Simulation summary

Compound, Symmetry, Theory, Result
PdAu₄In, C2/m, r2SCAN meta-GGA, bulk elastic modulus 143 GPa
TlAg₂GaS₄, I4̄, r2SCAN meta-GGA, electron mass m* in the basal (ab) plane 0.13 mₑ; electron effective mass along the c axis 0.12 mₑ
K₂NaScAs₂, Ibam, r²SCAN+rVV10 shifted to the HSE06 gap, computed energy difference ΔE (absorption onset minus band gap) 0.46 eV; energy at which direct absorption first reaches 10 per micrometre 2.56 eV; coefficient of direct absorption for 589 nm light 0.29 per μm; ideal PCE at 0.5 μm absorber thickness (direct transitions only) 13.3 %
Sr₃Ag₄Sn₇, C2/m, r2SCAN meta-GGA, average atomic basin volume of strontium from Bader analysis 20.2 Å³; average atomic basin volume of silver from Bader analysis 24.8 Å³; average atomic basin volume of tin from Bader analysis 29.5 Å³
C₁₂H₁₂Br₂CuN₂O₃, P1̄, HSE06 hybrid DFT, computed min. direct gap 3.84 eV
CaCO₃, Pnma, r²SCAN shifted to the HSE06 gap, energy at which direct absorption first reaches 1 per micrometre 7.38 eV; computed energy difference ΔE (absorption onset minus band gap) 0.48 eV; energy at which direct absorption first reaches 10 per micrometre 8.44 eV; coefficient of direct absorption for 589 nm light 0.00 per μm; ideal PCE at 0.5 μm absorber thickness (direct transitions only) 0.0 %
V₅GaB₂, I4/mcm, r2SCAN meta-GGA, vanadium 3d occupation number per atom 3.9; occupied V 3d band centre relative to E_F -1.63 eV; gallium 4s occupation number per atom 1.2; occupied Ga 4s band centre relative to E_F -7.07 eV; gallium 4p occupation number per atom 2.7; occupied Ga 4p band centre relative to E_F -2.45 eV
SrAu₉Bi₂, R3̄m, r2SCAN meta-GGA, "plasma frequency 3.83 eV; square root of the mean-square Fermi velocity 5.97 ×10⁵ m/s; product of electrical resistivity ρ and carrier mean free path λ 21.2 ×10⁻¹⁶ Ω m²; lowest Drude plasma frequency 3.81 eV; ω_p,max 3.84 eV; ρ_0λ along the best axis 21.0 ×10⁻¹⁶ Ω m²"